Simulation summary

crystal, space group, theory, cell volume per atom [Å³ per atom]
Pb2 V1, P6222, revTPSS, 22.2